DFT results

[rev-vdW-DF2] the reaction Ti(N(CH3)2)3(Cp)* + H* → Ti(N(CH3)2)3* + CpH* on Si-terminated C54-TiSi2(111) (remark: the saddle is only one stage's, and another may be higher; DFT didn't follow the whole path): stretched Ti-C bond length in the TS geometry (bond breaking) = 2.25 Å, C–H distance in the transition state, forming bond = 1.52 Å, ν‡ (magnitude of the imaginary frequency, fixed slab) = 1106 1/cm, net QTAIM charge on the adsorbate in the transition state = -0.32 e, ΔZPE‡ (forward) = -0.17 eV
[rev-vdW-DF2] reaction Ti(cyclo[CCHCHCHCH])(N(CH3)2)3* → Ti(N(CH3)2)3* + cyclo[CCHCHCHCH]* on Al-terminated Al3Ti(110) (remark: the barrier may be too low, as DFT didn't follow the whole path): stretched Ti-C bond length in the TS geometry (bond breaking) = 3.17 Å, ν‡ (magnitude of the imaginary frequency, fixed slab) = 75 1/cm, net QTAIM charge on the adsorbate in the transition state = -1.91 e, ΔZPE‡ (forward) = -0.02 eV